Simulation summary

We ran r2SCAN on r2SCAN+rVV10 geometries on a surface Mo atom (bonded to 10 Mo, and to O of the adsorbate; 0.1 Å above the adsorbate-free surface's top heavy atom; one of 3 alike) beside reacted MoO2Cl2 (split into ClMo (on Mo), 2 × O (on Mo) and Cl (on Mo)) on Mo(110) (clean surface) (0.89 nm⁻² coverage) (remark: other products may be lower) and found that its Bader charge of Mo (ground state) is 0.26 e, its Bader charge of Mo (with the core hole, counting its charge) is -0.17 e and its range of the initial-state Mo 3d5/2 shifts over the like atoms (highest less lowest) is 0.22 eV.